hexagonal YTi3B8 [P6/mmm, No. 191]
functional: DFT-r2SCAN
DOS near E_F (about ±0.4 eV): 0.176 states/eV per atom
polycrystalline shear modulus in the Voigt-Reuss-Hill approximation: 228.2 GPa
Young's modulus (Voigt–Reuss–Hill average): 513.2 GPa
elastic constant C11: 584.1 GPa
elastic constant C12: 48.29 GPa
elastic constant C13: 98.48 GPa